{"formula": "transition state of the gas-phase oxidative addition Rh(acac) + CH4 → RhH(acac)(CH3)", "case": "singlet path; acac: acetylacetonate", "xc": "ωB97X-D3(BJ)", "breaking C–H bond length [Å]": 1.60, "Mayer bond order of the scissile carbon–hydrogen bond": 0.27, "interatomic distance R(Rh-C) of the incipient bond [Å]": 2.08, "Mayer bond order of the incipient Rh···C bond": 0.79, "interatomic distance R(Rh-H) of the incipient bond [Å]": 1.53, "Mayer bond order of the incipient Rh···H bond": 0.74}
{"formula": "alpha-quartz SiO2", "sg": "P3221", "case": "Zn on Si's site, in its lowest form at each charge", "xc": "HSE06", "remark": "depends on the cell's size; not checked against measurements", "change in defect formation energy at -1.5% volumetric strain under hydrostatic deformation, charge state 0 [meV]": 82, "strain-induced shift in formation energy under -2% in-plane biaxial strain on (001), charge state q = 0 [meV]": 281, "strain-induced shift in formation energy for the lowest-energy defect orientation, uniaxial stress along [100], -1% strain, q = 0 [meV]": 12, "strain-induced shift in formation energy for the lowest-energy defect orientation, uniaxial stress along [100], +1% strain, q = 0 [meV]": -115}
{"formula": "HfO2, tetragonal, S.G. P42/nmc, 6.25% of cation sites occupied by Sn", "case": "on a (111) polar-phase template at -2% epitaxial strain, in its own energetically favored orientation, one Hf30Sn2O64 quasirandom configuration", "xc": "r2SCAN", "remark": "not checked against measurements; the tetragonal cell is distorted, and is tetragonal only on average", "shortest edge length of the pseudo-cubic unit cell [Å]": 5.107, "middle pseudocubic lattice parameter [Å]": 5.110, "longest pseudocubic axis [Å]": 5.287}
{"formula": "carbon", "sg": "Fd-3m, cubic", "case": "tensile loading in the [210] direction, uniaxial stress state", "xc": "PBEsol", "true stress σ at a tensile strain of 15% [GPa]": 112.7, "true stress σ at a tensile strain of 17.5% [GPa]": 121.0}
{"formula": "amorphous In2O3", "case": "O atom (bonded to 4 In; 3.10 Å from the defect) at an O vacancy (charge +2; the missing O was bonded to 4 In; nearest metals In at 2.5 Å, In at 2.6 Å, In at 2.6 Å, In at 2.8 Å and In at 3.3 Å)", "xc": "r2SCAN", "remark": "such values missed their lab check; a learned potential made the glass", "¹⁷O C_Q [MHz]": -1.89, "quadrupolar asymmetry": 0.39}
{"formula": "ZrO2(-111) (monoclinic, hydroxylated, 4.5 bridging OH/nm²)", "case": "band of the antisymmetric Si-C stretch of CH3 bonded to Si (mixed with the rock of CH3 bonded to Si; one mode per cell) at the reacting site after the step O-H* + SiMe3(NMe2) → O-SiMe3* + HNMe2, cell covering 1.3 square nanometres", "xc": "rev-vdW-DF2", "remark": "the product may have lower forms", "average length of the stretching bonds [Å]": 1.881}
{"formula": "dissociation of [Al(SO4)(H2O)5]⁺ into [Al(SO4)(OH)(H2O)4] and H⁺ in aqueous solution", "case": "ligand, in any protonation state: sulfate", "xc": "LC-ωPBE-D3(BJ)/SMD//B3LYP-D4 with no outer waters and a literature proton hydration energy", "remark": "the same calculation in ωB97M-V/SMD missed its lab check; the method's mean absolute error on like measurements is 4.1 log units", "ionisation constant pKa at 25 °C": 2.7}
{"formula": "a-InZnO (In:Zn = 1:2)", "case": "Zn atom (bonded to 4 O; 2.53 Å from the defect) at interstitial H (charge +1; as a hydroxyl; nearest metals Zn at 2.5 Å, Zn at 2.5 Å, In at 2.7 Å, In at 2.9 Å and Zn at 3.1 Å)", "xc": "r2SCAN", "remark": "not checked against measurements; a learned potential made the glass; includes a lasting rearrangement of the glass; without the cell's charged background, about 0.2 eV higher per unit of positive charge; with the core hole its sign may differ", "initial-state zinc 1s core-electron binding energy minus its mean value in the film without defects [eV]": 0.34, "Zn 1s binding energy shift in the initial-state approximation, relative to the same atom without the defect [eV]": 0.41}
{"formula": "antiparallel ZrSe2 bilayer undergoing an interlayer translation from the AbC AcB to the AbC BaC registry", "case": "under 2 GPa of vertical compressive stress, atomic planes lettered upward, capitals mark anions", "xc": "LDA", "remark": "not checked against measurements; rough, as the gap is nearly or fully closed", "change in electrostatic potential difference across the slab (vacuum above minus vacuum below) [mV]": -266.8, "switchable 2D polarization (half the absolute change in out-of-plane dipole moment per unit area) [pC/m]": 1.181, "barrier height along the sliding path [meV per unit cell]": 23.28, "E_barrier/A for interlayer sliding [meV/Å²]": 1.954, "maximum lateral force per unit area during interlayer sliding [MPa]": 459}
{"formula": "the reaction NH* → H* + N* on Ni(111)", "xc": "optB88-vdW//rev-vdW-DF2", "remark": "the same calculation in rev-vdW-DF2 missed its lab check", "forward activation barrier from the adsorbed reactant [eV]": 1.43}
{"formula": "low-density amorphous InGaZnO4 (5.53 g/cm³)", "case": "O atom (bonded to 3 In; 3.24 Å from the defect) at an O vacancy holding one H (charge -1; as H on metal; the missing O was bonded to 1 In and 2 Zn; nearest metals Zn at 1.2 Å, In at 1.9 Å, Zn at 2.1 Å, Ga at 3.1 Å and Zn at 3.7 Å)", "xc": "r2SCAN", "remark": "not checked against measurements; a learned potential made the glass; metals trap two of the electrons, and in HSE06 such forms are almost never as stable as charge +1; includes a lasting rearrangement of the glass; without the cell's charged background, about 0.2 eV higher per unit of positive charge; with the core hole its sign may differ", "initial-state oxygen 1s core-electron binding energy minus its mean value in the film without defects [eV]": -0.62, "O 1s binding energy shift in the initial-state approximation, relative to the same atom without the defect [eV]": -0.05}
{"formula": "charge-compensated Gd/Sc co-doped polar orthorhombic HfO2 (Pca2_1) with Gd on 6.25% and Sc on 6.25% of cation sites and vacancies on 3.12% of O sites", "case": "cell relaxed to zero stress, single Hf28Gd2Sc2O62 SQS, all units switched together through Pbcm, oxygen penetrating the cation planes", "xc": "r2SCAN", "remark": "not checked against measurements", "activation barrier for ferroelectric switching [meV per formula unit]": 171.2, "ΔE between final and initial polarization states, E_final − E_initial, with dopants kept on their original sites [meV per formula unit]": -1.0, "half of the polarisation reversal 2P_s along the c-axis [μC/cm²]": 70.1}
{"formula": "bare (111)-oriented platinum surface", "case": "ordered monolayer of the thiol C6H6S (R-SH → RS* + ½ H2, R = phenyl), 2-molecule cell, 5 molecules/nm²", "xc": "BEEF-vdW on rev-vdW-DF2 geometries", "remark": "not checked against measurements", "reaction energy per molecule relative to the uncoated surface and gas-phase molecules (negative = favorable) [eV]": -0.88, "substrate work function before coating [eV]": 5.92}
{"formula": "cleavage of CCHC* into CHC* and a carbon adatom on the Si/Ti-terminated (131) facet of C54-phase TiSi2 (axis convention a < b < c)", "xc": "harmonic transition-state theory on rev-vdW-DF2", "remark": "this method missed its lab check on barriers; the surface itself rearranges; the barrier may be too low, as DFT didn't follow the whole path", "log10(k_rev/s⁻¹) at 300 °C, per site at unit coverages": 5.3}
{"formula": "gaseous ClCO", "case": "name: chloroformyl radical", "xc": "ωB97X-D3(BJ)", "E_ZPE [eV]": 0.185}
{"formula": "an adlayer of EtCp on Rh(111)", "case": "1.01 nm² cell", "xc": "rev-vdW-DF2", "remark": "not checked against measurements", "integral formation energy per adsorbate at 1.0 nm⁻², CH4(g)/H2(g) references [eV]": 4.58, "integral formation energy per adsorbate at 2.0 nm⁻², CH4(g)/H2(g) references [eV]": 4.72, "integral formation energy per adsorbate at 3.0 nm⁻², CH4(g)/H2(g) references [eV]": 5.02}
{"formula": "LiBaGe2 (lithium barium germanide)", "sg": "Pnma, orthorhombic", "case": "r2SCAN-optimized geometry with lattice parameters b < a < c", "xc": "r²SCAN with spin–orbit coupling + Boltzmann transport with a constant relaxation time", "remark": "the same calculation in r2SCAN missed its lab check on Hall coefficients for a constant mean free path; the mean Hall coefficient's sign depends on the scattering that is assumed; so anisotropic that a polycrystal's value can lie far from the mean", "ordinary Hall coefficient R0 at 295 K in a weak field parallel to a (negative for electron-like carriers) [×10⁻¹⁰ m³/C]": 4.09, "ordinary RH at 295 K (H ∥ b, low-field limit, negative if electron-like) [×10⁻¹⁰ m³/C]": 1.62, "low-field ordinary Hall coefficient RH at 295 K for B ∥ c [×10⁻¹⁰ m³/C]": 3.15, "orientation-averaged normal Hall coefficient at 295 K (low field, negative for n-type conduction) [×10⁻¹⁰ m³/C]": 2.95}
{"formula": "single Cu adatom at an Sn-substituted A-type step of Cu(111), with every second edge atom replaced by Sn", "xc": "transition-state theory on PBEsol with r²SCAN+rVV10's prefactor", "remark": "the same calculation in r2SCAN+rVV10 missed its lab check on barriers; the adatom is metastable, as it's lower once it enters or rearranges the surface; the added element's arrangement is assumed", "hop frequency per pathway along the bottom of the step at 25 °C [s⁻¹]": 6.8e+07, "hop frequency per pathway along the bottom of the step at 100 °C [s⁻¹]": 5.9e+08, "hop frequency per pathway along the bottom of the step at 250 °C [s⁻¹]": 7e+09, "hop frequency per pathway along the bottom of the step at 400 °C [s⁻¹]": 2.7e+10}
{"formula": "In2O3 (cubic, Ia-3) with 6.25% Hf occupancy of the In sublattice (1.9×10²¹ cm⁻³)", "case": "periodic supercell, dopant charge state q = 0, site next to 6 O, undoped r2SCAN cell parameters, site point group 2, SOC not included", "xc": "TASK on r²SCAN geometries", "remark": "the same calculation in HSE06 missed its lab check; another form is close in energy, and other methods may prefer it", "theoretical energy gap change of the dopant-free host with an equal number of excess electrons in a homogeneous neutralizing background [eV]": -0.098, "upward shift of the absorption onset energy (pristine host, same electron density, uniform neutralising background) [eV]": 1.543, "Drude effective mass of the pure host with as many conduction electrons on a homogeneous positive background [m0]": 0.458, "bare plasma energy of the jellium-doped host at the same electron density [eV]": 2.40}
{"formula": "monoclinic (P21/c) ZrO2 with Al on 6.25% and Gd on 6.25% of cation sites and compensating vacancies on 3.12% of O sites", "case": "stress-free, Zr28Al2Gd2O62 SQS supercell, one configuration", "xc": "r²SCAN+rVV10", "mean qB(Al) [e]": 2.59, "mean qB(Zr) [e]": 2.67, "mean qB(Gd) [e]": 2.20, "mean qB(O) [e]": -1.36}
{"formula": "Mg and W co-doped wurtzite AlN (6.25% and 2.08% of cation sites, respectively)", "case": "stress-free, Al44Mg3WN48 SQS supercell, one configuration", "xc": "HSE06", "remark": "the same calculation in r2SCAN+rVV10 missed its lab check", "kt2 (electromechanical coupling) [%]": 8.6}
{"formula": "reaction CoH(tmeda)Cl* + H* → Co(tmeda)Cl* + H2* on Al/Co-terminated CoAl(110)", "case": "tmeda: tetramethylethylenediamine", "xc": "rev-vdW-DF2", "remark": "this method missed its lab check; the program warned about an electronic state", "activation energy Ea (reference: reactants adsorbed separately) [eV]": 1.79}
{"formula": "H-terminated Si0.5Ge0.5(100)-(2×1) (one H per dimer atom)", "case": "C atom (in C5H13AlO; bonded to 3 H and C; one of 2 alike) of reacted AlMe2(OiPr) (inserted into a surface Ge-Si bond), surface concentration Γ = 0.82 nm⁻²", "xc": "r²SCAN ΔSCF on r²SCAN+rVV10 geometries", "remark": "not checked against measurements; one random arrangement of the alloy; other products may be lower", "C 1s core-level shift (CLS) referenced to the C atom with 3 H and one C as neighbors in an isolated AlMe2(OiPr) molecule [eV]": -0.36, "initial-state part of the C 1s shift (relative to C bonded to 3 H and C in gaseous AlMe2(OiPr)) [eV]": 1.08, "final-state (screening) part of the C 1s shift (relative to C bonded to 3 H and C in gaseous AlMe2(OiPr)) [eV]": -1.44}
{"formula": "structure with 4 atomic layers of bcc molybdenum (110) sandwiched between fcc rhodium (111) leads", "case": "stack listed bottom to top, 6:5:6 surface unit cells, maximum strain 3%, twist between close-packed rows of successive crystals 19° then 19°, leads twinned", "xc": "PBEsol", "remark": "the same calculation in r2SCAN missed its lab check; an idealized interface; a lower structure may exist", "interfacial adhesion energy between the Mo and the upper Rh [J/m2]": 5.12}
{"formula": "bare (0001)-oriented ruthenium surface", "case": "C atom (in C2H6FSi; bonded to 3 H and Si; one of 2 alike) of reacted SiMe3F (split into C2H6FSi (on Ru) and CH3 (on Ru)), surface concentration Γ = 0.99 nm⁻²", "xc": "r²SCAN ΔSCF on r²SCAN+rVV10 geometries", "remark": "its lab check passed, but had no case like this; other products may be lower", "C 1s core-level binding energy (CLBE, Fermi-level reference, aligned to one measured peak) [eV]": 283.73}
{"formula": "pseudomorphic Ru on fcc Co(111)", "xc": "rev-vdW-DF2", "remark": "the same calculation in r2SCAN+rVV10 missed its lab check on wetting", "differential formation energy per atom of monolayer 1, unstrained bulk metal reference (wetting if negative) [eV]": 0.65, "energy per atom to add ML 2, referenced to strain-free bulk metal [eV]": 0.64, "energy per atom to add ML 3, referenced to strain-free bulk metal [eV]": 0.67, "change in surface free energy from the first ML at 0 K, with the metal chemical potential set to the bulk metal [J/m2]": 1.96, "first-layer binding energy per atom with respect to isolated gas-phase atoms (positive if bound) [eV]": 6.51, "energy per film atom to move the first monolayer from on top of the substrate to just below its top layer [eV]": 0.13}
{"formula": "cuprite (copper(I) oxide)", "case": "substitutional Pt on the Cu site, at the chemical-potential limit giving the lowest formation energy, Δμ(Pt) = -0.71 eV, Δμ(Cu) = 0 eV (elemental references)", "xc": "r²SCAN with HSE06 band edges", "remark": "not checked against measurements", "formation energy E_f of the defect with charge 0 for a Fermi level at the top of the valence band [eV]": 1.55, "formation energy E_f of the defect with charge -1 for a Fermi level at the top of the valence band [eV]": 2.95, "defect formation energy with EF halfway between the VBM and CBM [eV]": 1.55}
{"formula": "Al3Ni", "sg": "Pnma", "case": "Al on Ni's site", "xc": "r²SCAN + dilute-defect thermodynamics with r²SCAN vibrations", "remark": "not checked against measurements", "log10 ceq (per lattice site) at 400 °C, stoichiometric composition": -11.7, "log10 ceq (per lattice site) at 400 °C, Al-rich by 0.2 at.%": -4.8, "log10 ceq (per lattice site) at 400 °C, Ni-rich by 0.2 at.%": -16.8}
{"formula": "reaction of HF with Si(OH)3–N(CH3)2 (model compound for SiCN) that cleaves the Si–N linkage in aqueous solution", "case": "3 extra explicit H2O, [etchant] = 1 M, associative pathway", "xc": "ωB97M-V/SMD//B3LYP-D4", "remark": "this method missed its lab check", "ΔEel(separated reactants → reactant complex) [kJ mol⁻¹]": -85.0, "Eel(TS1, Si-F formation) − Eel(separated reactants) [kJ mol⁻¹]": -77.6, "ΔEel(separated reactants → intermediate adduct) [kJ mol⁻¹]": -131.3, "electronic energy ΔEel of the second TS (H transfer with rupture of the Si–N bond) referenced to the infinitely separated reactants [kJ mol⁻¹]": -96.9, "ΔE_elec of the product complex vs. separated reactants [kJ mol⁻¹]": -140.8}
{"formula": "amorphous multicomponent oxide with In, Ga and Zn cations in a mole ratio of 1:2:1", "case": "Zn atom (bonded to 4 O at 1.96 to 2.10 Å), defect-free, melt-quenched sample 4", "xc": "HSE06 on r²SCAN geometries", "remark": "such values missed their lab check; a learned potential made the glass", "C_Q(⁶⁷Zn) [MHz]": 23.8}
{"formula": "rutile TiO2 with 2 Al for Ti and 1 O vacancy in 8 formula units", "case": "lowest arrangement found, (001) film at +2% biaxial strain, space group Cm", "xc": "r²SCAN+rVV10", "remark": "not checked against measurements", "Ti effective coordination number": 5.3, "greatest distance of any Ti atom from its ideal site [Å]": 0.46, "greatest distance of any O atom from its ideal site [Å]": 0.28}
{"formula": "single Cr atom on freestanding graphene with a four-atom vacancy (one C atom and its three neighbours missing)", "xc": "rev-vdW-DF2 on r²SCAN+rVV10 geometries", "remark": "the same calculation in r2SCAN+rVV10 missed its lab check", "E_sheet + E_free atom − E_sheet+atom at the most stable site [eV]": 3.10, "energy of the most strongly bound site measured from the adatom state on the pristine sheet [eV]": -2.69}